PET-OMat-S (machine-learned potential) predicts that Al6PAs5 in P-4m2 (at 1 GPa) has a κl,avg (300 K) of 46.64 W/(m·K), a 300 K lattice thermal conductivity (LTC) transverse to the c axis of 51.60 W/(m·K), a κph ∥ c at room temperature of 36.70 W/(m·K) and a directionally averaged lattice thermal conductivity at room temperature without isotope scattering of 46.64 W/(m·K).